First-principles data

Within r²SCAN+rVV10, Si–H glass (95 at.% Si and 5 at.% H, ρ = 2.404 g/cm³) (remark: a learned potential made the glass) is found to have a pressure (p) of 3.6 GPa.

Within r²SCAN+rVV10, As7Sb7Te86 glass (remark: a learned potential made the glass; this method failed its lab check; its conductivities tend to be low) is found to have a kAF (T = 100 K) of 0.138 W/m·K, a kAF (T = 150 K) of 0.143 W/m·K, a kAF (T = 200 K) of 0.145 W/m·K, a kAF (T = 250 K) of 0.146 W/m·K, a kAF (T = 400 K) of 0.147 W/m·K and a kAF (T = 500 K) of 0.147 W/m·K.